According to r2SCAN, Zr2CoNi (P-1) has a plasma frequency of 2.36 eV, a rms Fermi velocity of 2.21 ×10⁵ m/s, a resistivity times mean free path of 21.5 ×10⁻¹⁶ Ω m², a lowest plasma frequency of 2.23 eV, a highest plasma frequency of 2.58 eV and a resistivity times mean free path along best axis of 18.1 ×10⁻¹⁶ Ω m².

According to r2SCAN, Sc₃Cu₃Ge₂Si (P6̄2m, No. 189) has a quadrupole coupling size (Cu) of 0.660 MHz, a highest NQR line (Cu) of 0.359 MHz, a field gradient Vzz (Ge) of -6.80 ×10²¹ V/m², a field gradient's asymmetry (Ge) of 0.00, a quadrupole coupling size (Ge) of 32.2 MHz and a highest NQR line (Ge) of 5.37 MHz.

At the r2SCAN level, Ca2TiNbN4 (P2/m) shows a colour CIELAB (L*) of 62, a colour CIELAB (a*) of -5, a colour CIELAB (b*) of -4 and a colour CIELAB (C*) of 7.

At the r2SCAN+U level, Sr₃CoO₅ (I4/mcm, No. 140) shows an electron effective mass of 49.00 m_e.

At the r2SCAN level, CaLa₂Ir (R3̄m, No. 166) shows a nearest neighbours (La–Ir) of 2.86 Å and a nearest neighbours (Ca–Ca) of 4.18 Å.

At the r2SCAN+U level, MnPtO₄ (P2₁/c, No. 14) shows an electrons per atom (filled shells, Mn 3d) of 4.8, a band centre from the valence band top (filled shells, Mn 3d) of -4.90 eV, an electrons per atom (filled shells, Pt 5d) of 7.5, a band centre from the valence band top (filled shells, Pt 5d) of -4.34 eV, an electrons per atom (filled shells, O 2p) of 4.9 and a band centre from the valence band top (filled shells, O 2p) of -4.30 eV.

At the r2SCAN level, skutterudite-type nickel triphosphide shows a mean Bader basin volume (Ni) of 10.8 Å³ and a mean Bader basin volume (P) of 16.1 Å³.

At the r2SCAN level, Cs2CdSnO4 (I-4) shows a nearest neighbours (Sn–O) of 1.96 Å, a nearest neighbours (Cd–O) of 2.18 Å and a nearest neighbours (Cs–O) of 2.98 Å.

According to HSE06, C₂₀H₂₀Br₄I₂N₄ (P1̄, No. 2) has a computed least direct gap of 3.19 eV, a computed band gap with spin-orbit coupling of 3.16 eV and a computed least direct gap with spin-orbit coupling of 3.20 eV.

According to r2SCAN, Zr5ZnAl4 (P4/mmm) has a mean Bader basin volume (Zr) of 17.5 Å³, a mean Bader basin volume (Zn) of 19.7 Å³ and a mean Bader basin volume (Al) of 20.9 Å³.

At the r2SCAN level, AgBe4SbO7 (P63mc) shows an energy above hull of 0.0 meV/atom, a cohesive energy of 5.40 eV/atom, a density of 5.47 g/cm³ and a formation energy with spin-orbit coupling of -2.284 eV/atom.

According to r2SCAN, CrRuGa (I4mm, No. 107) has a mean Bader basin volume (Cr) of 10.8 Å³, a mean Bader basin volume (Ru) of 17.1 Å³ and a mean Bader basin volume (Ga) of 12.8 Å³.

At the r2SCAN level, ordered Mg₀.₅Zn₁.₅Rh (P2₁/m, No. 11) shows a mean Bader charge (Mg) of 1.59 e, a mean Bader charge (Rh) of -0.99 e and a mean Bader charge (Zn) of 0.13 e.

According to r2SCAN, ABW-type caesium zinc phosphate (P2₁/c, No. 14) has an energy above hull of 0.0 meV/atom, a cohesive energy of 4.73 eV/atom and a density of 4.18 g/cm³.

At the r2SCAN level, La₃TaPd₁₂ (P4/mmm, No. 123) shows an electrons per atom (filled shells, Pd 4d) of 9.2 and a band centre from the Fermi level (filled shells, Pd 4d) of -3.16 eV.

At the r2SCAN level, Pu₂Ni₄GaSi₃ (P4̄m2, No. 115) shows a volume of 15.2 Å³/atom.

According to r2SCAN+rVV10, LiCdIn2Br5 (Cmc21) has a volume of 29.2 Å³/atom.

At the r2SCAN+rVV10 level, CsRb₂RuCl₆ (R3̄m, No. 166) shows a volume of 34.9 Å³/atom.

At the r2SCAN level, Ta₂Co₃Si (P6₃/mmc, No. 194) shows a nearest neighbours (Co–Si) of 2.34 Å and a nearest neighbours (Ta–Co) of 2.69 Å.

At the r2SCAN level, Ac₃Pt₄Si₂ (C2/m, No. 12) shows an absorption of a small sphere in water (400 to 700 nm) of 23 μm²/μm³ and an absorption of a small sphere in water (700 to 1350 nm) of 5.5 μm²/μm³.

At the r2SCAN shifted to the HSE06 gap level, calcium nitride hydride (Ca₂NH) (Fd3̄m, No. 227) shows a direct absorption at 589 nm of 0.00 per μm and an efficiency of an ideal solar cell 0.5 μm thick by direct absorption of 4.7 %.

At the r2SCAN level, La8PtCu2 (C2/m) shows a permittivity at 633 nm (ε1) of -12 and a permittivity at 633 nm (ε2) of 23.

At the r2SCAN level, ZrO(SO4) (C2/c) shows a computed least direct gap of 4.72 eV.

At the r2SCAN level, PdAl₂ (I4/mmm, No. 139) shows a wavelength (dip in reflectance) of 560 nm and a reflectance (dip in reflectance) of 50 %.